First-principles data

Fm-3m NbN(100) on Fm-3m Mg2Si(111) / r²SCAN+rVV10 (remark: this method failed a lab check: work of separation) / work of interfacial separation: 0.979 J/m²
P-3m1 silver subfluoride (01-11)/Fm-3m calcium oxide (100) / r²SCAN+rVV10 / shortest interatomic distance across the interface: 2.28 Å / dipole-induced potential shift at the interface: 1.60 eV
I41/amd hafnium silicate (101) contacted by Fm-3m rhodium(110) / r²SCAN+rVV10 with HSE06 band edges (remark: this method failed a lab check: a barrier's change between two metals on one substrate) / n-SBH: 3.78 eV / p-SBH: 3.51 eV
F-43m BP(110) on Fm-3m AgCl(110) / r²SCAN+rVV10 / work of interfacial separation: 1.17 J/m² / shortest interatomic distance across the interface: 1.91 Å / dipole-induced potential shift at the interface: 0.930 eV
PrOs2Si2 [No. 139] / r²SCAN / shear modulus G: 94 GPa / tensile modulus: 233 GPa
Ti6AlSi [No. 187] / r²SCAN / bulk modulus K: 130 GPa
I41/amd calcium chromate (100) contacted by P63/mmc AuSn(0001) / r²SCAN+rVV10 with HSE06 band edges (remark: this method failed a lab check: a barrier's change between two metals on one substrate) / n-SBH: 0.276 eV / p-SBH: 3.28 eV
P21/m Zn3Mo2O9(001) on I-42d CuInSe2(101) / r²SCAN+rVV10 / work of interfacial separation: 0.489 J/m² / shortest interatomic distance across the interface: 2.17 Å / dipole-induced potential shift at the interface: -0.108 eV
Fm-3m silver(100)/F-43m gallium nitride (100) / r²SCAN+rVV10 / shortest interatomic distance across the interface: 2.17 Å / dipole-induced potential shift at the interface: -2.83 eV
Zn0.4375Cd0.5625Se/Cd0.25Mg0.75S0.3125Se0.6875 on InP(001) / HSE06 with spin–orbit coupling / conduction band discontinuity ΔEc (positive if higher in Cd0.25Mg0.75S0.3125Se0.6875): 0.641 eV / valence band discontinuity ΔEv (positive if higher in Zn0.4375Cd0.5625Se): 0.710 eV / theoretical band gap of Zn0.4375Cd0.5625Se: 1.68 eV / theoretical band gap of Cd0.25Mg0.75S0.3125Se0.6875: 3.04 eV
Fm-3m copper(111)/P-3m1 BaMg2As2(0001), lattice match 2 / r²SCAN+rVV10 (remark: this method failed a lab check: work of separation) / work of interfacial separation: 1.41 J/m²
Zr4MoZn3 [No. 229], partner: MgO(001), face: (1 0 0) / a learned potential, on a structure that it relaxed and DFT didn't / work of adhesion Wad with MgO(001) from a machine-learning potential (structure relaxed with that potential, not DFT): 0.60 J/m² / MLIP wetting ratio with MgO(001) (MLIP-relaxed structure, no DFT relaxation): 0.14